According to r2SCAN+D3(BJ)-ATM, InGa3Al2P6 (C2) (remark: doubtful) has an electron effective mass m* of 0.37 mₑ.
According to GGA-PBE, YSc2AlN4 (Pmm2) (remark: doubtful) has an electron effective mass m* of 0.21 mₑ.
At the r2SCAN+rVV10 level, a 2D sheet of SiSSe (P3m1) (2-layer stack) shows an electron effective mass m* of 0.26 mₑ.
At the LDA level, SiGe3N4O2 (P1) shows an electron effective mass m* of 0.41 mₑ.
At the r2SCAN+D3(BJ) level, BiSb3Se3Te3 (Pm) (remark: doubtful: the gap is so narrow that the bands may be inverted) shows an electron effective mass m* of 0.14 mₑ.
According to GGA-PBE, a 2D sheet of B2CSe (R3m) (2-layer stack) has an electron effective mass m* of 1.15 mₑ.
According to GGA-PBE, PbCd5Se3S2Te (Cm) has an electron effective mass m* of 0.26 mₑ.
At the GGA-PBE level, NaLiMgMn3O8 (R3m) shows an electron effective mass m* of 1.45 mₑ.